triclinic BaRu2O8 [#2] by HSE06 -> largest spin moment on one atom 0.526 μB
orthorhombic V3SiC [#63], (110) facet, 8.6 Å film by r2SCAN+rVV10 -> work function 3.83 eV
hexagonal Zr6IrBiSb [#174] by HSE06 -> density of states within about 0.4 eV of the Fermi level 0.541 states/eV per atom
tetragonal Rh4CoAl5 [#123] by SevenNet-0 (machine-learned potential) -> formation energy -1.01 eV/atom
orthorhombic AgFeF4 [#63], Sn(Fe) defect, 1 in 6 by LDA (remark: not the ground state) -> net spin moment of the cell 24 μB, largest spin moment on one atom 4.220 μB
orthorhombic CsGdMnSe3 [#63], neutral v(Cs) defect, 36-atom cell by HSE06 (remark: not the ground state) -> calculated widest gap near the Fermi level 1.754 eV, net spin moment of the cell 71 μB, largest spin moment on one atom 6.898 μB
CaB2S4 [Cc], neutral B-on-S antisite (site 2 of 4), 42-atom cell by r2SCAN+D4 -> net spin moment of the cell 1 μB
BaCdOPo [P63mc], (11-20) surface, 6.7 Å film by PET-MAD-S 1.6 (machine-learned potential) -> surface energy 0.42 J/m2
Mo4W2Si3 [C2] by mBEEF (remark: doubtful: it includes the strain energy of another functional's geometry) -> energy of mixing from W2Si and Mo2Si in the P-31m structure -8.272 meV/atom
hexagonal Zn2Mo3O8 [#186], Pb(Mo) defect, 1 in 6 by HSE06 (remark: doubtful: the cells may differ in a second way, such as a distortion that only some of them made, so their differences needn't come from the stated change) -> substitution energy 5.63 eV
In2SbTe [P4/mmm] by HSE06 -> calculated band gap 0.00 eV
Mo3Ir2Cu3 [R32] by r2SCAN -> lattice constant a 7.119 Å, lattice constant c 7.653 Å
tetragonal Co4PdAl5 [#123], (101) facet, 11.0 Å film by PBEsol -> mean distance to the nearest neighbour 2.437 Å, distance between the film's outermost nuclei 10.36 Å, shortest distance between two atoms 2.377 Å
Ca2MnO3 [P-3m1] by PBEsol+DMFT -> largest lasting moment of a d shell in the paramagnet 4.866 μB, largest instantaneous moment of a d shell 4.880 μB
orthorhombic ordered Cd0.25Mg0.75S0.75Se0.25 [#38] by r2SCAN -> formation energy -1.40 eV/atom
trigonal Mg3Y3RhPd2 [#157], neutral v(Pd) defect, 27-atom cell by r2SCAN -> mean outward shift of the defect site's first shell of neighbours 0.043 Å, largest shift of a host atom 0.070 Å
Sc4RuZnGa2 [R-3m] by r2SCAN+SOC -> calculated band gap 0.00 eV
trigonal Hf3V2Se9Te [#156], Bi(V) defect (next to 6 Se), 1 in 6 by rVV10 -> density of states within about 0.4 eV of the Fermi level 0.397 states/eV per atom, spin polarisation near the Fermi level 58.76 %, net spin moment of the cell 4.504 μB, largest spin moment on one atom 1.344 μB
monoclinic PdAu3In2 [#12], (001) facet, 8.9 Å film by HSE06 (remark: doubtful: it includes the strain energy of another functional's geometry) -> surface energy 0.75 J/m2
tetragonal ScPd7Ge2 [#139] by PBEsol -> lowest optical phonon at the zone centre (negative if imaginary) 76.66 cm⁻¹
monoclinic Bi3SbSe3 [#11], As(Bi) defect (next to 1 Sb and 5 Se), 1 in 12 by r2SCAN -> substitution energy 0.66 eV
tetragonal Ag3AsS4 [#121], (100) facet, 8.4 Å film by optPBE-vdW -> ionization potential 6.00 eV
CuAgAl2Te4 [I-4] by r2SCAN -> shear modulus (Hill average) 21.98 GPa, Young's modulus (Hill average) 57.79 GPa, energy of mixing from CuAlTe2 and AgAlTe2 in the I-42d structure 6.939 meV/atom, Poisson's ratio (Hill average) 0.315, longitudinal speed of sound in a polycrystal 3.926 km/s, transverse speed of sound in a polycrystal 2.042 km/s
hexagonal DyCuSi [#194] by HSE06 -> density of states within about 0.2 eV of the Fermi level 0.239 states/eV per atom, spin polarisation near the Fermi level 66.28 %, largest spin moment on one atom 5.064 μB
FeNb2S6, Se substituting for S (site 1 of 3) in a sheet, 1 in 18 by r2SCAN -> lattice constant a 3.315 Å, lattice constant b 17.71 Å, height between the outermost atoms 3.623 Å, mean distance from the doped site to its 3 nearest neighbours 2.548 Å, change in area per atom 0.488 %
cubic Mg2AuAg [#225], (110) facet, 6.9 Å film by LDA (remark: doubtful) -> density of states within about 0.2 eV of the Fermi level 0.409 states/eV per atom
tetragonal MgLa2 [#123] by r2SCAN+SOC -> calculated band gap 0.00 eV
orthorhombic AgCuAu2Sn2 [#71], (001) facet, 13.5 Å film by LDA -> calculated band gap 0.00 eV
ZrS2 [P63mc], Cl substituting for S (site 1 of 2), 1 in 16 by PET-OMat-S+D3(BJ) (machine-learned potential) -> substitution energy -0.64 eV
triclinic BaGeTe3 [#2] by PET-OMAD-S (machine-learned potential) -> bulk modulus 17 GPa
tetragonal MnAu5In [#123], neutral v(Mn) defect, 28-atom cell, from the pure elements by PBEsol -> formation energy 0.14 eV
orthorhombic SrCaMgAsSb [#36], (100) facet, 9.0 Å film by vdW-DF3-opt2 -> ionization potential 3.93 eV